NaCd2InSe4 (I-42m), on the lattice of AgCd2InSe4 by GW (G₀W₀@PBE) → calculated direct band gap 2.127 eV
Y3PdCd2 (P4/mmm) by PET-OMat-S (machine-learned potential) → cell volume per atom 24.7 Å³ per atom
Pd3NiAu2 (P4/mmm), collinear AFM, moments changing sign from one (100) plane to the next by BLYP → electronic DOS in a window of about ±0.4 eV centered on the Fermi energy 1.089 states/eV per atom, largest atomic spin magnetic moment 0.683 Bohr magnetons
CaCu4P2 (Cmmm) by PBEsol → R(589 nm) 51.15 %, optical constant n at 589 nm 2.679, imaginary part of the refractive index at 589 nm 2.898, optical constant n at 193 nm 1.692, imaginary part of the refractive index at 193 nm 1.827
Ta2NbB4 (Immm) by PBEsol → formation enthalpy -0.85 eV atom⁻¹
Sr2TaZrO6 (R-3) by PBEsol → electronic DOS in a window of about ±0.2 eV centered on the Fermi energy 0.209 states/eV per atom
BaRhBiO6 (P-31m) by AM05 (remark: doubtful: it includes the strain energy of another functional's geometry) → ΔE relative to the P312 configuration -2.050 meV atom⁻¹
AuGaS2 (I-42d) by r²SCAN (remark: doubtful: two programs disagree under PBEsol) → cell volume per atom 21.1 Å³ per atom
wurtzite AlN (P63mc), +3.38% shear strain between [11-20] and [1-100] by GLLB-SC → hole effective mass (harmonic mean over directions) 0.759 mₑ
HfSiO4 (F-43m), +2.4% uniaxial strain parallel to [110] by PBEsol → ε(0) 3.9; vs expt.: unstrained HfSiO4 (amorphous): static permittivity = 11
NaCd2GaO4 (I-42m) by optB88-vdW → cell volume per atom 15.0 Å³ per atom
HfVSeTe3 (Pm), on the lattice of HfNbSeTe3 by PBEsol → electronic DOS in a window of about ±0.2 eV centered on the Fermi energy 0.516 states/eV per atom, near-E_F spin polarization 64.52 %, largest atomic spin magnetic moment 1.897 Bohr magnetons
Pd7Au (Fm-3m) by r²SCAN → electronic DOS in a window of about ±0.2 eV centered on the Fermi energy 1.778 states/eV per atom, shear modulus (VRH average) 36.64 GPa, E_VRH 103.0 GPa, stiffness matrix element C11 201.1 GPa, stiffness matrix element C12 170.2 GPa, stiffness matrix element C44 64.53 GPa
Mg3LaZr2 (P4/mmm) by PBEsol (remark: doubtful) → electronic DOS in a window of about ±0.2 eV centered on the Fermi energy 1.108 states/eV per atom
As (Pm-3m) by LDA (VWN) → electronic DOS in a window of about ±0.2 eV centered on the Fermi energy 0.411 states/eV per atom, Fermi-surface average of v_F 16.60 10⁵ m/s
Pb2HfZrO6 (Fm-3m), at the lattice parameters of Pb2HfTiO6 by AM05 → electron effective mass m* 0.26 mₑ
AgBi2S3Cl (P21/m), +2% biaxial strain in the (001) plane, other dimensions held by PBEsol → mean nearest-neighbour distance 2.688 Å, smallest first-neighbour distance of bismuth 2.589 Å, distance from Bi to its farthest first-shell neighbor 3.298 Å
Ag2CuPS4 (I-42m) by PBEsol → electron effective mass m* 0.19 mₑ
Nb4WB6 (Cmmm) by PBEsol → cell volume per atom 10.5 Å³ per atom
Pb7Se6Te (R3m) by SCAN+rVV10 (remark: doubtful: it includes the strain energy of another functional's geometry) → formation enthalpy -0.33 eV atom⁻¹
CoNi4Al5 (P3m1), at p = 2 GPa by AM05 → calculated energy band gap 0.00 eV
V2PdSi2 (P4/mbm), biaxial ε_∥ = -0.75%, (001) plane by PBEsol → cell volume per atom 13.2 Å³ per atom
Pb2Cd2SnSe5 (R-3m), R-3m order with 25% unlike pairs by PET-OMat-S (machine-learned potential) → formation enthalpy -0.50 eV atom⁻¹
Ca3Fe2O5Br2 (I4/mmm) by rev-vdW-DF2 → electronic DOS in a window of about ±0.4 eV centered on the Fermi energy 0.448 states/eV per atom, near-E_F spin polarization -42.38 %, largest atomic spin magnetic moment 2.745 Bohr magnetons